crystal, space group, method, remark, E_f [eV per atom]
Pb2SnSiCGe3, "Amm2, No. 38", PBE, doubtful: it includes the strain energy of another functional's geometry, 0.51
GaAlAs2, Cm, LDA, doubtful: it includes the strain energy of another functional's geometry, -0.41